{"formula": "Pd2IrTe6", "sg": "C2/m", "xc": "r²SCAN+rVV10", "mean net atomic charge of Pd from Bader analysis [e]": -0.16, "mean net atomic charge of Ir from Bader analysis [e]": -0.39, "mean net atomic charge of Te from Bader analysis [e]": 0.12}
{"formula": "La2RhIn8", "sg": "P4/mmm", "xc": "r²SCAN", "mean net atomic charge of La from Bader analysis [e]": 1.23, "mean net atomic charge of Rh from Bader analysis [e]": -0.99, "mean net atomic charge of In from Bader analysis [e]": -0.18}
{"formula": "TiNiAl2", "sg": "P4/mmm", "xc": "r²SCAN", "mean net atomic charge of Ti from Bader analysis [e]": 1.07, "mean net atomic charge of Ni from Bader analysis [e]": -1.49, "mean net atomic charge of Al from Bader analysis [e]": 0.21}
{"formula": "Fe3Pt", "sg": "I4/mmm", "xc": "r²SCAN", "mean net atomic charge of Fe from Bader analysis [e]": 0.43, "mean net atomic charge of Pt from Bader analysis [e]": -1.28}
{"formula": "NiPtNbO6", "sg": "P4_2nm", "xc": "r²SCAN+U", "mean net atomic charge of Ni from Bader analysis [e]": 1.42, "mean net atomic charge of Pt from Bader analysis [e]": 1.88, "mean net atomic charge of Nb from Bader analysis [e]": 2.88, "mean net atomic charge of O from Bader analysis [e]": -1.03}
{"formula": "V11FeB8", "sg": "P2/m", "xc": "r²SCAN", "mean net atomic charge of V from Bader analysis [e]": 0.94, "mean net atomic charge of Fe from Bader analysis [e]": -0.10, "mean net atomic charge of B from Bader analysis [e]": -1.28}
{"formula": "La3Hf", "sg": "I4/mmm", "xc": "r²SCAN", "mean net atomic charge of La from Bader analysis [e]": 0.34, "mean net atomic charge of Hf from Bader analysis [e]": -1.01}
{"formula": "C11H12N2O2", "sg": "P2_1", "xc": "r²SCAN+rVV10", "mean net atomic charge of C from Bader analysis [e]": 0.33, "mean net atomic charge of H from Bader analysis [e]": 0.13, "mean net atomic charge of O from Bader analysis [e]": -1.26, "mean net atomic charge of N from Bader analysis [e]": -1.33}
{"formula": "YPtCuGa2", "sg": "P4/nmm", "xc": "r²SCAN", "mean net atomic charge of Y from Bader analysis [e]": 1.82, "mean net atomic charge of Pt from Bader analysis [e]": -1.69, "mean net atomic charge of Cu from Bader analysis [e]": -0.45, "mean net atomic charge of Ga from Bader analysis [e]": 0.17}
{"formula": "Fe7ZnAl4", "sg": "P-3m1", "xc": "r²SCAN", "mean net atomic charge of Fe from Bader analysis [e]": -0.67, "mean net atomic charge of Zn from Bader analysis [e]": -0.15, "mean net atomic charge of Al from Bader analysis [e]": 1.21}
{"formula": "Mg3Ga3Al", "sg": "C2/m", "xc": "r²SCAN", "mean net atomic charge of Mg from Bader analysis [e]": 1.53, "mean net atomic charge of Ga from Bader analysis [e]": -1.85, "mean net atomic charge of Al from Bader analysis [e]": 0.96}
{"formula": "Ca2AgZn4Ge3", "sg": "P-4m2", "xc": "r²SCAN", "mean net atomic charge of Ca from Bader analysis [e]": 1.41, "mean net atomic charge of Ag from Bader analysis [e]": -0.48, "mean net atomic charge of Zn from Bader analysis [e]": 0.04, "mean net atomic charge of Ge from Bader analysis [e]": -0.84}
{"formula": "ScTiFeCo", "sg": "F-43m", "xc": "r²SCAN", "mean net atomic charge of Sc from Bader analysis [e]": 1.41, "mean net atomic charge of Ti from Bader analysis [e]": 1.21, "mean net atomic charge of Fe from Bader analysis [e]": -1.27, "mean net atomic charge of Co from Bader analysis [e]": -1.35}
{"formula": "K2CaSnSe4", "sg": "I-42m", "xc": "r²SCAN+rVV10", "mean net atomic charge of K from Bader analysis [e]": 0.80, "mean net atomic charge of Ca from Bader analysis [e]": 1.50, "mean net atomic charge of Sn from Bader analysis [e]": 1.22, "mean net atomic charge of Se from Bader analysis [e]": -1.08}
{"formula": "MgPd6Cu5", "sg": "Cmmm", "xc": "r²SCAN", "mean net atomic charge of Mg from Bader analysis [e]": 1.60, "mean net atomic charge of Pd from Bader analysis [e]": -0.44, "mean net atomic charge of Cu from Bader analysis [e]": 0.21}
{"formula": "Zr2Ru5SnSi2", "sg": "P4/mbm", "xc": "r²SCAN", "mean net atomic charge of Zr from Bader analysis [e]": 1.74, "mean net atomic charge of Ru from Bader analysis [e]": -1.05, "mean net atomic charge of Sn from Bader analysis [e]": 0.46, "mean net atomic charge of Si from Bader analysis [e]": 0.66}
{"formula": "TeSe2", "sg": "P21", "xc": "r²SCAN+rVV10", "mean net atomic charge of Te from Bader analysis [e]": 0.41, "mean net atomic charge of Se from Bader analysis [e]": -0.20}
{"formula": "C16H14O4S", "sg": "P-1", "xc": "r²SCAN+rVV10", "mean net atomic charge of C from Bader analysis [e]": 0.19, "mean net atomic charge of H from Bader analysis [e]": 0.10, "mean net atomic charge of O from Bader analysis [e]": -1.20, "mean net atomic charge of S from Bader analysis [e]": 0.32}
{"formula": "SrYAgTe2Se", "sg": "Cmcm", "xc": "r²SCAN+rVV10", "mean net atomic charge of Ag from Bader analysis [e]": 0.05, "mean net atomic charge of Sr from Bader analysis [e]": 1.51, "mean net atomic charge of Y from Bader analysis [e]": 1.89, "mean net atomic charge of Te from Bader analysis [e]": -1.14, "mean net atomic charge of Se from Bader analysis [e]": -1.17}
{"formula": "KEuFeH6", "sg": "F-43m", "xc": "r²SCAN", "mean net atomic charge of K from Bader analysis [e]": 0.76, "mean net atomic charge of Eu from Bader analysis [e]": 1.59, "mean net atomic charge of Fe from Bader analysis [e]": 0.62, "mean net atomic charge of H from Bader analysis [e]": -0.50}
{"formula": "TaVGe", "sg": "P4/nmm", "xc": "r²SCAN", "mean net atomic charge of Ta from Bader analysis [e]": 0.91, "mean net atomic charge of V from Bader analysis [e]": 0.61, "mean net atomic charge of Ge from Bader analysis [e]": -1.52}
{"formula": "BaMgGa", "sg": "P-62m", "xc": "r²SCAN", "mean net atomic charge of Ba from Bader analysis [e]": 1.07, "mean net atomic charge of Mg from Bader analysis [e]": 1.01, "mean net atomic charge of Ga from Bader analysis [e]": -2.08}
{"formula": "PtAu2F8", "sg": "P2_1/c", "xc": "r²SCAN", "mean net atomic charge of Pt from Bader analysis [e]": 2.03, "mean net atomic charge of Au from Bader analysis [e]": 1.25, "mean net atomic charge of F from Bader analysis [e]": -0.57}
{"formula": "Ba2InSn8", "sg": "P-1", "xc": "r²SCAN", "mean net atomic charge of Ba from Bader analysis [e]": 1.21, "mean net atomic charge of In from Bader analysis [e]": 0.04, "mean net atomic charge of Sn from Bader analysis [e]": -0.31}